DFT results

POF3* → PF2O* + F* on Ir(111) | harmonic transition-state theory on RPBE//rev-vdW-DF2 | lg(k_rev/s⁻¹) at 300 °C, site-normalised, unit coverages: 2.5 | log10 of the fraction of gas-phase collisions with the surface that lead to reaction at 300 °C: -12.9
silicon nitride wet-etch step in which H2O cleaves the Si-N bond of the model cluster Si(NH2)3-NHSiF3 in aqueous solution, associative route in pure H₂O, 3 explicit waters in addition to the reactants | ωB97M-V/SMD//B3LYP-D4 (remark: this method missed its lab check) | E_el(reactant complex) − E_el(separated reactants): -41.1 kJ mol⁻¹ | electronic energy of TS1 (Si–O bond formation) relative to the isolated reactants: 29.5 kJ mol⁻¹ | electronic energy of adduct IM1 with respect to the separated reactants: 18.8 kJ mol⁻¹ | TS2 electronic energy (2 × H transfer, vs. free reactants): 20.1 kJ mol⁻¹ | ΔE_el(separated reactants → adduct IM2): -49.9 kJ mol⁻¹ | electronic energy of the silicon–nitrogen bond cleavage transition state (TS3) referenced to the infinitely separated reactants: 17.2 kJ mol⁻¹